First-principles data

formula & space group & system & method & remark & electron effective mass [mₑ] & experiment \\
\hline
CFN & P4/nmm & - & rVV10 & - & 0.73 & - \\
triclinic C6H10INO2 & P-1 & - & rVV10 & doubtful: the cell isn't fully relaxed & 3.50 & - \\
rhombohedral Ga2Y2Sc3N7 & R3m & +2.4% biaxial strain in the (0001) plane & EV93 & - & 0.42 & - \\
MgHgSeTe & Pmm2 & on the lattice of CdHgSeTe & GGA-PBEsol & - & 0.05 & - \\
rhombohedral zinc oxide & R3m & -2% biaxial strain in the (10-10) plane & r²SCAN & - & 0.19 & unstrained ZnO (P63mc): electron mass 0.29 m_e \\
BiNbO4 & C2/c & - & TM & - & 1.10 & - \\
monoclinic GaAgOS & P2_1/c & - & DFT-LDA & - & 0.28 & - \\
rhombohedral ZnPtY2O6 & R-3 & - & r²SCAN & - & 1.74 & - \\
C6Br6 & P21/c & -0.75% biaxial strain in the (100) plane & r2SCAN+D3(BJ) & - & 0.63 & - \\
chalcopyrite magnesium silicon phosphide & - & -4.5% uniaxial strain along [110] & HSE & - & 0.33 & - \\
rhombohedral copper aluminum disulfide & R-3m & - & mBJ & - & 0.42 & CuAlS2 (I-42d): electron mass 0.12 m_e (single crystal, exciton reflectivity analysis) \\
orthorhombic Pb2AcNaS4 & Cccm & - & GGA-PBEsol & doubtful & 0.25 & - \\
monoclinic ScSbSe3 & P2_1/m & -0.8% biaxial strain in the (001) plane & rVV10 & - & 0.64 & - \\
C4Cl6Ge2O4Ru & P21/c & at 4 GPa & optB88-vdW & doubtful & 2.83 & - \\
orthorhombic TaLu2LaO7 & Cmcm & - & r²SCAN & doubtful & 1.14 & - \\
orthorhombic AlFeLi2O4 & Pmn2_1 & - & GGA-PBEsol & doubtful & 8.45 & - \\